DFT results

[r2SCAN on HSE06 geometries] monoclinic ZrO₂, La–H complex (La_Zr–Hᵢ), defect charge -1, electron spin 1/2, point symmetry ~C1 (remark: this charge is never the stable one): combined contribution of all hydrogen atoms to the net spin magnetisation = 0.02 electrons, combined contribution of all lanthanum atoms to the net spin magnetisation = 0.01 electrons, combined contribution of all oxygen atoms to the net spin magnetisation = 0.32 electrons, combined contribution of all zirconium atoms to the net spin magnetisation = 0.66 electrons